First-principles data

tetragonal Bi3BaO4SeCl (P4/nmm, tetragonal), (001) facet by r²SCAN -> surface energy 0.39 J m⁻²
orthorhombic Ti3Y2O9 (Pnma, orthorhombic) by r²SCAN -> density 4.74 g cm⁻³, formation energy with respect to competing phases 50 meV per atom, energy of cohesion 6.96 eV per atom